Calculated properties

We ran r²SCAN+rVV10 on an O vacancy with added 2 F near the interface of amorphous HfO2 on monolayer MoS2 (1.1 Å into the amorphous HfO2 from interface 1) (remark: one site in one model; the defect moves or rebonds away from this site; a lower structure may be missing; not checked against measurements) and found that its binding energy (positive if bound) relative to 2 free F atoms (Fermi level at the VBM of monolayer MoS2) is 6.89 eV, its binding energy (positive if bound) relative to 2 free F atoms (Fermi level at mid-gap of monolayer MoS2) is 8.62 eV and its binding energy (positive if bound) relative to 2 free F atoms (Fermi level at the CBM of monolayer MoS2) is 10.35 eV.

We ran HISS on an N vacancy with added 2 F near the interface of SiO2 on GaN(1-100) (0.5 Å into the GaN from interface 1) (remark: one site in one model; its depth differs with its charge; not checked against measurements) and found that its binding energy (positive if bound) relative to 2 free F atoms (charge -1 before and after) is 10.31 eV and its binding energy (positive if bound) relative to 2 free F atoms (Fermi level at the CBM of GaN) is 10.31 eV.

We ran HSE06 hybrid DFT on O vacancy with 2 added F atoms near the amorphous SiO2/amorphous InGaZnO4 interface (6.3 Å into the amorphous InGaZnO4 from interface 2) (remark: one site in one model; its depth differs with its charge; not checked against measurements) and found that its binding energy (positive if bound) relative to 2 free F atoms (charge 0 before and after) is 9.55 eV.